At the r2SCAN level, a Ge dangling bond (backed by three O) with added F near the interface of GeO2 on Ge(111) (5.9 Å into the amorphous GeO2 from interface 2) (remark: one site in one model; its depth differs with its charge; the site was built around H, so may be tight; a lower structure may be missing; not checked against measurements) shows a binding energy of F referenced to interstitial F (5.9 Å into the amorphous GeO2), Fermi energy at the VBM of Ge, positive = bound of 2.13 eV and an energy gained by binding F, relative to interstitial F 5.9 Å into a-GeO2, for EF at the centre of the Ge gap of 2.13 eV.